Computed values

DFT (r2SCAN) predicts that an O atom (bonded to 3 Ga; to 3 Ga and 1 Zn without the defect; 1.96 Å from the defect) at an O vacancy (charge +2; the missing O was bonded to 1 In, 1 Ga and 1 Zn; nearest metals Zn at 2.0 Å, Ga at 2.3 Å, In at 2.5 Å, Ga at 3.1 Å and Ga at 3.3 Å) in amorphous InGaZnO4 (remark: such values missed their lab check; a learned potential made the glass) has a ¹⁷O quadrupole coupling constant (C_Q) of 3.58 MHz and a quadrupolar asymmetry of 0.26.